formula & space group & method & remark & result \\
\hline
Al4Co6CuRu & I4mm & PET-OMat-S (machine-learned potential) & - & shear modulus (Hill average) 70.07 GPa; Young's modulus (Hill average) 183.9 GPa; highest zone-centre vibration of the computed cell 372.0 cm⁻¹; Poisson's ratio (Hill average) 0.312; longitudinal speed of sound in a polycrystal 5.965 km/s; transverse speed of sound in a polycrystal 3.119 km/s \\
InScB2N4 & I-42m & PBEsol & - & shear modulus (Hill average) 58.93 GPa; Young's modulus (Hill average) 162.2 GPa; elastic constant C11 286.2 GPa; elastic constant C12 173.6 GPa; elastic constant C13 153.4 GPa \\
Sr2LuFeO6 & Fm-3m & PBEsol & not the ground state & shear modulus (Hill average) 76.43 GPa; Young's modulus (Hill average) 197.6 GPa; elastic constant C11 298.5 GPa; elastic constant C12 89.10 GPa; elastic constant C44 61.79 GPa; largest spin moment on one atom 2.244 μB \\
Na2LiTaSSe3 & Cm & PBEsol & - & shear modulus (Hill average) 3.70 GPa; Young's modulus (Hill average) 9.70 GPa; highest zone-centre vibration of the computed cell 431.4 cm⁻¹; energy of mixing from Li3TaSSe3 and Na3TaSSe3 in the R3m structure -4.021 meV/atom; Poisson's ratio (Hill average) 0.312; longitudinal speed of sound in a polycrystal 2.226 km/s \\
Ca2O4Pd & Cmmm & SevenNet-l3i5 (machine-learned potential) & - & shear modulus (Hill average) 48.52 GPa; Young's modulus (Hill average) 124.3 GPa; Poisson's ratio (Hill average) 0.281; longitudinal speed of sound in a polycrystal 6.301 km/s; transverse speed of sound in a polycrystal 3.480 km/s; elastic Debye temperature 469.9 K \\
Au2MgScSi2 & P-6m2 & PET-OMAD-S (machine-learned potential) & - & shear modulus (Hill average) 52.71 GPa; Young's modulus (Hill average) 135.4 GPa; elastic constant C11 210.4 GPa; elastic constant C12 85.01 GPa; elastic constant C13 60.80 GPa; elastic constant C33 135.6 GPa \\
BrClH2O2Rb4 & Pm & SevenNet-l3i5 (machine-learned potential) & - & shear modulus (Hill average) 4.94 GPa; Young's modulus (Hill average) 12.85 GPa; Poisson's ratio (Hill average) 0.299; longitudinal speed of sound in a polycrystal 2.388 km/s; transverse speed of sound in a polycrystal 1.278 km/s; elastic Debye temperature 141.7 K \\
NaYIn2Br6 & R3 & SevenNet-0 (machine-learned potential) & - & shear modulus (Hill average) 4.31 GPa; Young's modulus (Hill average) 11.94 GPa; elastic constant C11 25.35 GPa; elastic constant C12 17.84 GPa; elastic constant C13 13.79 GPa; elastic constant C33 19.61 GPa \\